DFT results

Gd4O4SeS in C2/m by DFT-HSE06 -> bulk modulus B 116 GPa
BaSr2CaO4 in P4/mmm, tetragonal by rigid-ion Morse (force field) -> bulk modulus B 74 GPa
Ca2Pb3O8 in C2/m, monoclinic by DFT-PBEsol -> bulk modulus B 97 GPa
K2ZnSiTe4 in I-42m, tetragonal by DFT (LDA) -> bulk modulus B 25 GPa
ZnLuGaSe2STe in P1 by DFT-r2SCAN -> bulk modulus B 32 GPa
AgSn2Te3 in Immm, orthorhombic by DFT-HSE06 -> bulk modulus B 50 GPa
TiMoGe in I4/mmm by MACE-MPA-0 (machine-learned potential) (remark: doubtful: the cell is unstable against strain in DFT) -> bulk modulus B 172 GPa
MgGeSe2 in P-3m1, trigonal by PET-OMAD-S (machine-learned potential) -> bulk modulus B 59 GPa
Mo5RhAl2 in P-4m2, tetragonal by SevenNet-0 (machine-learned potential) -> bulk modulus B 237 GPa
Sn2Ge7Si in Imm2, orthorhombic by PET-OMAD-S (machine-learned potential) -> bulk modulus B 59 GPa
Hf3TaC in Pm-3m, cubic by HISS -> bulk modulus B 167 GPa
BeTlAlSe4 in I-4, tetragonal by BEEF-vdW -> bulk modulus B 36 GPa
BaPdGa in P-6m2, hexagonal by SevenNet-l3i5 (machine-learned potential) -> bulk modulus B 44 GPa
Rb5BrI4 in I4/mmm by DFT-PBEsol -> bulk modulus B 11 GPa
TaNb2Mn3 in P4/mmm, tetragonal by PET-OMat-S (machine-learned potential) -> bulk modulus B 216 GPa
Pb2ZnO2I2 in C2/m, monoclinic by DFT (LDA) -> bulk modulus B 42 GPa
CuAgB2S2Se2 in C2 by DFT-PBEsol -> bulk modulus B 103 GPa
Lu3InC2F4 in Cm, monoclinic by PET-MAD-S 1.6 (machine-learned potential) -> bulk modulus B 86 GPa
Nb2W2MoC5 in P3m1 by PET-OMat-S (machine-learned potential) -> bulk modulus B 322 GPa
Ta5V2 in R-3m, rhombohedral by DFT-PBEsol -> bulk modulus B 203 GPa
MnOsSi4 in P4/mmm, tetragonal by DFT-PBEsol -> bulk modulus B 194 GPa
In3PSb2 in P3m1 by DFT-PBEsol -> bulk modulus B 48 GPa
Na2Tl2Se5S in Cm, monoclinic by PET-MAD-S 1.6 (machine-learned potential) (remark: doubtful: it relaxed to a cell whose proportions differ from the given one's by over 8%) -> bulk modulus B 18 GPa
BaSr2O3 in Cmcm, orthorhombic by DFT-PBEsol -> bulk modulus B 83 GPa
CaCu2Au3 in P6/mmm, hexagonal by DFT-PBEsol -> bulk modulus B 117 GPa
ZnCdGeSiAs4 in I-4, tetragonal by MACE-MPA-0 (machine-learned potential) -> bulk modulus B 58 GPa
VZr3Ti2N6 in P-3m1, trigonal by DFT-PBEsol -> bulk modulus B 280 GPa
Ti3Pt2Si in P4/mmm, tetragonal by optB88-vdW -> bulk modulus B 175 GPa
LaGaTeSe in Pmc21 by PET-OMat-S (machine-learned potential) -> bulk modulus B 52 GPa
MgSnAsSb in R3m, rhombohedral by SevenNet-l3i5 (machine-learned potential) -> bulk modulus B 36 GPa
SrRhZnAl2 in I4mm, tetragonal by DFT-HSE06 -> bulk modulus B 67 GPa
SrPdRuGe2 in I-4m2, tetragonal by MACE-MPA-0 (machine-learned potential) -> bulk modulus B 73 GPa